First-principles data

With hybrid DFT (HSE06), we obtain for a substitutional Cr impurity at the Si site in β-Si₃N₄ (charge +1, spin 1/2, about Cs symmetry, nucleus: N with 3 Si at 1.72 to 1.74 Å, 3.38 Å from the atom with the most spin, mean of 2 alike) a ¹⁴N isotropic hyperfine coupling constant of -0.44 MHz, a ¹⁴N anisotropic hyperfine constant b (A∥ = a + 2b) of -0.45 MHz, a ¹⁴N nuclear quadrupole coupling constant of -2.16 MHz, an asymmetry parameter η of 0.03, a Voronoi spin population of the atom of -0.009 electrons and a spin-up minus spin-down p occupation in the atom's PAW sphere of -0.007 electrons. With PBEsol on HSE06 geometries, we obtain for a substitutional Li impurity at the Ga site in wurtzite GaN (charge -1, spin 1/2, about C3v symmetry, nucleus: N with 4 Ga at 1.95 to 1.96 Å, 2.98 Å from the atom with the most spin, mean of 3 alike) a ¹⁴N isotropic hyperfine coupling constant of 2.85 MHz, a ¹⁴N anisotropic hyperfine constant b (A∥ = a + 2b) of 2.62 MHz, a ¹⁴N nuclear quadrupole coupling constant of 0.22 MHz and a Voronoi spin population of the atom of 0.049 electrons.